monoclinic HfO2 [P21/c], Si on Hf's site next to Si on Hf's site, charge +1, spin 1/2, about C1 symmetry by DD-PBE0 on HSE06 geometries => sum of Hf atomic spin populations -0.02 electrons, sum of O atomic spin populations 1.02 electrons, sum of Si atomic spin populations -0.01 electrons